First-principles data

Within DFT (r2SCAN), Y2V2O7 (Fd-3m) (remark: only rough, in a semimetal) is found to have a second-highest principal plasma energy divided by the highest of 1.

Within DFT (r2SCAN), Al3Cu4Ga4Zn (P-43m) is found to have a second-highest principal plasma energy divided by the highest of 1, a solar absorptance of a flat surface of 25 %, a visible light transmittance of a film 10 nm thick of 31 %, a plasmonic quality factor −ε1/ε2 at 633 nm of 0.60, a R at 633 nm of 57 % and a difference in reflectivity between polarization directions at a wavelength of 633 nm of 0 points.